Calculated properties

When a neutral F interstitial in In2NAs in P1 (24-atom cell) is calculated with HSE06, the calculated electronic gap between occupied and empty levels is 0.000 eV.
We ran LDA on W_Si in sinoite (disilicon dinitride oxide) (1/24 substitution) and found that its calculated electronic gap between occupied and empty levels is 0.515 eV.
When S_Cl (site 1 of 3) in Zr2BrCl5 in Amm2, #38 (1/20 substitution) is calculated with r²SCAN+rVV10 (remark: doubtful: a missing or small moment may come from starting with too little spin, or none), the calculated electronic gap between occupied and empty levels is 0.000 eV.
We ran r2SCAN on Ga_Ge in GeSi2 in P63/mmc, #194 (1/12 substitution) and found that its calculated electronic gap between occupied and empty levels is 0.000 eV.
We ran HSE06 on Se substituting for Sb (site 1 of 2) in In2AsSb in P1 (1 in 8) and found that its calculated electronic gap between occupied and empty levels is 0.000 eV.
We ran HISS on Bi_V in Rb2VAs2 in Ibam, #72 (1/6 substitution) and found that its calculated electronic gap between occupied and empty levels is 0.737 eV, its net magnetic moment of the simulation cell (spin only) is 4 Bohr magnetons and its largest atomic spin magnetic moment is 1.765 Bohr magnetons.
When O_N (site 2 of 5) in YSc7N8 in P4/mmm, #123 (doped with 12.5% oxygen) is calculated with r2SCAN, the calculated electronic gap between occupied and empty levels is 0.000 eV.
We ran HSE06 on Cr substituting for In in CdIn2O4 in I41/amd (1 in 8) and found that its calculated electronic gap between occupied and empty levels is 2.205 eV, its net magnetic moment of the simulation cell (spin only) is 3 Bohr magnetons and its largest atomic spin magnetic moment is 2.665 Bohr magnetons.
We ran HSE06 on neutral V_Br in Sr2SbBr in R-3m, #166 (cell size N_atoms = 28) and found that its calculated electronic gap between occupied and empty levels is 0.618 eV and its largest atomic spin magnetic moment is 0.012 Bohr magnetons.
When In5AlSb6 in P-4m2, #115 is calculated with PBEsol+D3(BJ), the calculated electronic gap between occupied and empty levels is 0.000 eV.
We ran HSE06 on neutral Fe_Mg in MgFeAlO4 in Imma, #74 (cell size N_atoms = 28) and found that its calculated electronic gap between occupied and empty levels is 1.177 eV, its net magnetic moment of the simulation cell (spin only) is 4 Bohr magnetons and its largest atomic spin magnetic moment is 4.151 Bohr magnetons.
When In5Ga3TeSe7 in P3m1 is calculated with rVV10, the calculated electronic gap between occupied and empty levels is 0.000 eV.
We ran PBEsol on neutral V_O (site 1 of 2) in Ba2CuBiO6 in I4/mmm, #139 (cell size N_atoms = 40) and found that its calculated electronic gap between occupied and empty levels is 0.000 eV.
When Ga4As3Bi in C2, #5 is calculated with PBEsol, the calculated electronic gap between occupied and empty levels is 0.000 eV.
When Bi_Sb in Ga4GeSb2Se in I-42m, #121 (1/10 substitution) is calculated with PBEsol, the calculated electronic gap between occupied and empty levels is 0.000 eV.
We ran PBE0 on Ta substituting for Sr in Sr2AlNbO6 in Fm-3m (1 in 8) and found that its calculated electronic gap between occupied and empty levels is 2.521 eV, its net magnetic moment of the simulation cell (spin only) is 1 Bohr magnetons and its largest atomic spin magnetic moment is 0.660 Bohr magnetons.
We ran PBEsol on O_S in Zn4SSe2Te in R3m, #160 (1/4 substitution) and found that its calculated electronic gap between occupied and empty levels is 0.000 eV.
We ran rev-vdW-DF2 on neutral V_C (2-fold site) in H8CdC4N6S4 in P-1, #2 (cell size N_atoms = 46) and found that its calculated electronic gap between occupied and empty levels is 0.786 eV.
We ran r2SCAN on Si_Ga (site 5 of 6) in InGa6As6Sb in Cm, #8 (1/18 substitution) and found that its calculated electronic gap between occupied and empty levels is 0.000 eV.
We ran rev-vdW-DF2 on Sb_S (site 3 of 3) in ZrPtS3Se in P3m1, #156 (1/12 substitution) and found that its calculated electronic gap between occupied and empty levels is 0.000 eV.
We ran PBEsol on neutral O_i in Sn3GeSi2 in I-4m2, #119 (cell size N_atoms = 30) and found that its calculated electronic gap between occupied and empty levels is 0.149 eV and its calculated maximum bandgap in the neighbourhood of the Fermi energy is 0.209 eV.
We ran HSE06 on V substituting for Sn in SrAg2SnS3Se in P1 (1 in 4) and found that its calculated electronic gap between occupied and empty levels is 0.778 eV, its net magnetic moment of the simulation cell (spin only) is 1 Bohr magnetons and its largest atomic spin magnetic moment is 1.022 Bohr magnetons.
We ran HSE06 on neutral B_N in r-boron nitride (cell size N_atoms = 64) and found that its calculated electronic gap between occupied and empty levels is 2.504 eV.
We ran PBEsol on neutral As_i in Ga5As4Sb in I-4, #82 (cell size N_atoms = 40) (remark: doubtful: the moment doesn't fit the electron count, so bands are partly filled on this k-mesh) and found that its calculated electronic gap between occupied and empty levels is 0.000 eV.
When S_As (site 3 of 3) in Al6P2As3Sb in P3m1, #156 (1/9 substitution) is calculated with HSE06, the calculated electronic gap between occupied and empty levels is 0.000 eV.
When Sb_Mg (12-fold site) in magnesium heptaboride (MgB7) in C2/m, #12 (1/8 substitution) is calculated with r2SCAN, the calculated electronic gap between occupied and empty levels is 0.000 eV.
We ran LDA on Se_Te (next to 1 Ag and 2 In) in AgIn5Te8 in P-42m, #111 (1/16 substitution) and found that its calculated electronic gap between occupied and empty levels is 0.102 eV.
We ran rev-vdW-DF2 on CsKCdSn in Amm2, #38 and found that its calculated electronic gap between occupied and empty levels is 0.112 eV.
When a neutral Cu vacancy (site 1 of 3) in InCu3Ga4O8 in Pmm2 (32-atom cell) is calculated with HSE06, the calculated electronic gap between occupied and empty levels is 0.000 eV.
We ran DD-RSH-CAM on neutral Li_i in Na2Te3Mo3O16 in C2, #5 (cell size N_atoms = 24) and found that its calculated electronic gap between occupied and empty levels is 2.415 eV and its net magnetic moment of the simulation cell (spin only) is 1 Bohr magnetons.
When Ge_As (site 2 of 3) in In5PAs3Sb in C2, #5 (1/9 substitution) is calculated with LDA, the calculated electronic gap between occupied and empty levels is 0.000 eV.
When Bi substituting for Mo (next to 5 S and 1 Te) in W2Mo2S7Te in Pm (1 in 4) is calculated with TASK, the calculated electronic gap between occupied and empty levels is 0.000 eV.